Simulation summary

DFT-PBEsol gives Tl2SCl6 (space group Immm) a compression modulus of 20 GPa.
DFT-PBEsol gives Lu2Al2GaN5 (space group R-3m) a compression modulus of 214 GPa.